Computed values

HSE gives O_i near the a-Al$_2$O$_3$/a-InGaZn$_4$O$_7$ interface (0.7 Å into the amorphous Al2O3 from interface 1, bonded to 1 Al + 3 Zn at charge +1, bonded to 1 Al + 1 Ga + 1 Zn at charge -2) (remark: one site in one model; the glass itself may hold the carrier; the defect moves or rebonds away from this site; not converged with the cell's size; its depth differs with its charge; this method missed its lab check; includes rebonding) a vertical level above valence band of amorphous InGaZn4O7 (charge +1 to 0) of 2.71 eV, a relaxation energy after the vertical transition (charge +1 to 0) of 1.72 eV and a mass-weighted displacement ΔQ between the charge states (+1/0) of 27.8 amu^½ Å.